First-principles data

formula & symmetry & system & theory & proportion of states on the magnetic ions at the poorer edge of the DMFT band gap, defined as 0 if the gap is absent or set by a broad band [%] \\
\hline
hexagonal Fe$_2$Co$_2$GaTe & P$\bar{6}$ & double counting: fixed, kelvin: 600 & r2SCAN+DMFT at 600 K with a fixed double counting & 0.00 \\
trigonal CoNi$_2$ & P$\bar{3}$m1 & j: 1.2, double counting: fixed, kelvin: 600 & r2SCAN+DMFT at 600 K with J = 1.2 eV and a fixed double counting & 0.00 \\